crystal & symmetry & case & functional & remark & result \\
\hline
gaseous Co(MeCp)(CO) & - & name: carbonyl(methylcyclopentadienyl)cobalt & r²SCAN-D4//ωB97X-D3(BJ) & not checked against measurements & adiabatic electron affinity 1.02 eV; anion vertical detachment energy 1.51 eV \\
ion-pair production in the gas phase (e + CrOCl2 → CrOCl⁺ + Cl⁻ + e) & - & - & B2GP-PLYP-D3(BJ)//ωB97X-D3(BJ) & not checked against measurements; spin-contaminated; a ground state's spin is unsure & thermochemical threshold energy at 0 K 9.63 eV \\
amorphous Nb2O5 & - & reaction Nb-O + H2O → Nb-OH + H-O of one molecule with one Nb-O bond, at one 1.86 Å bond picked for a low transition state and for a low product, with the attacked Nb bonded to 5 O, and the leaving O to 2 Nb at an angle of 110° to the bond & rev-vdW-DF2 on r²SCAN+rVV10 geometries & the same calculation in r2SCAN+rVV10 missed its lab check on reaction energies; a learned potential made the glass; other bonds change too; the search is unsure in glasses with a metal; the attacked bond doesn't fully break; counted from a lower form of the glass & reaction energy (from the free gas and the empty glass, negative if favourable) -1.13 eV \\
CH3-terminated amorphous SiO2 (4.1 Si-CH3 nm⁻²) & - & C atom (bonded to 3 H and Al; one of 2 alike) of intact adsorbed AlMe2(OiPr), adsorbed at an areal density of 0.69/nm² & HSE06 ΔSCF on r²SCAN+rVV10 geometries & not checked against measurements; one small patch, and a learned potential made the glass & core-level C 1s binding-energy shift (relative to C bonded to 3 H and Al in gaseous AlMe2(OiPr)) -1.54 eV \\
amorphous oxide with a metal composition of In:Ga:Zn = 4:2:3 & - & Ga atom (bonded to 5 O; to 4 O without the defect; 2.39 Å from the defect) at an O vacancy (charge +2; the missing O was bonded to 2 In and 1 Ga; nearest metals In at 2.3 Å, In at 2.3 Å, Ga at 2.4 Å, Zn at 2.6 Å and Zn at 3.4 Å) & HSE06 on r²SCAN geometries & such values missed their lab check; a learned potential made the glass & quadrupole coupling C_Q of ⁷¹Ga 31.9 MHz \\
H-terminated Si0.5Ge0.5(100)-(2×1) with one H per dimer atom & - & reaction Si-H* + ZrCl4 → Si-ZrCl3* + HCl (ligand exchange on a hydrogen-ended surface), 1.22 nm² supercell & transition-state theory on rev-vdW-DF2//r²SCAN+rVV10 & not checked against measurements; one random arrangement of the alloy; the products lie above the transition state & log10 of the rate of crossing the barrier in s⁻¹ (from the gas at 1 Torr, per free site, 100 °C) -13.5; log10 of the rate of crossing the barrier in s⁻¹ (from the gas at 1 Torr, per free site, 200 °C) -10.3; log10 of the rate of crossing the barrier in s⁻¹ (from the gas at 1 Torr, per free site, 300 °C) -8.1; log10 of the rate of crossing the barrier in s⁻¹ (from the gas at 1 Torr, per free site, 400 °C) -6.5; log10 of the rate constant of crossing the barrier in s⁻¹ (from the adsorbed state, 100 °C) -7.4; log10 of the rate constant of crossing the barrier in s⁻¹ (from the adsorbed state, 200 °C) -3.0 \\
amorphous oxide with a metal composition of In:Ga:Zn = 1:1:2 & - & O atom (bonded to 1 In, 1 Ga and 2 Zn; to 2 In and 2 Zn without the defect; 2.46 Å from the defect) at interstitial H (charge -1; as H on metal; nearest metals In at 1.8 Å, In at 1.9 Å, Zn at 2.2 Å, Zn at 2.9 Å and Zn at 3.2 Å) & LAK on r²SCAN geometries & such values missed their lab check; a learned potential made the glass; usually not the lowest form at this charge; includes a lasting rearrangement of the glass & quadrupole coupling C_Q of ¹⁷O 3.40 MHz \\
gas-phase reaction SiMeCl3 + HF → SiMeFCl2 + HCl & - & - & ωB97M(2)//PBE0-D3(BJ) & not checked against measurements; the barrier from the reactants' complex may be much higher & activation enthalpy at 298 K (one step, from separated reactants) 122.3 kJ/mol \\
the gas-phase reaction Ir(guan)3 → Ir(guan)2 + guan & - & guan: N,N'-diisopropyl-2-dimethylamidoguanidinato & ωB97M(2)//PBE0-D3(BJ) & not checked against measurements & bond dissociation enthalpy at 298 K 304.6 kJ/mol \\
freestanding corundum-type Al2O3 (α phase, R-3c) nanosheet with (11-20) faces and a thickness of 6 cation layers & - & indexed in a 4.8 × 4.8 × 13.0 Å basis, double-sided H2O adsorption, 5 per side per 36 Å² cell & PBEsol on r²SCAN+rVV10 geometries & the same calculation in r2SCAN+rVV10 missed its lab check & surface energy (mean of both faces, relative to the crystal and free H2O at 0 K) -0.85 J/m²; energy change from the bare film (per H2O taken up, negative if favorable) -1.333 eV \\
interstitial H near the interface of SiO2 on the polar faces of GaN & - & 3.4 Å into the amorphous SiO2 from interface 2, the N face, (000-1), of GaN against SiO2, bonded to 1 O at charge +1, bonded to 1 Ga at charge -1, Fermi level at the VBM of GaN, against H2 molecules & hybrid DFT (HSE06) & one site in one model; not checked against measurements & formation energy (charge +1) -2.94 eV \\
diamond cubic Si & Fd-3m & Mo on Si's site, in the growth that favours it most, with chemical potentials relative to the elements of -1.41 eV for Mo and 0 eV for Si & r²SCAN with HSE06 band edges & not checked against measurements & formation energy with Fermi level at valence band top (charge +2) 5.04 eV; formation energy with Fermi level at valence band top (charge 0) 4.26 eV; formation energy with Fermi level at valence band top (charge -1) 5.38 eV; formation energy with Fermi level in mid gap 4.26 eV \\